| Formula | System | Functional | C<sub>Q</sub>(²⁵Mg) [MHz] | net spin within the atom's Voronoi cell [electrons] |
|---|---|---|---|---|
| periclase (MgO) | N–Li complex (N<sub>O</sub>–Li<sub>Mg</sub>), charge 0, spin 1, about C2v symmetry, nucleus: Mg with 5 O at 2.00 to 2.09 Å and 1 N at 2.25 Å, 2.25 Å from the atom with the most spin | DD-PBE0 on HSE06 geometries | 4.64 | 0.025 |
| cubic BN | vacancy–Mg complex (Va<sub>N</sub>–Mg<sub>B</sub>), charge -1, spin 1/2, about Cs symmetry, nucleus: Mg with 3 N at 1.93 to 1.95 Å, part of the defect, 2.28 Å from the atom with the most spin | r2SCAN on HSE06 geometries | -12.7 | 0.077 |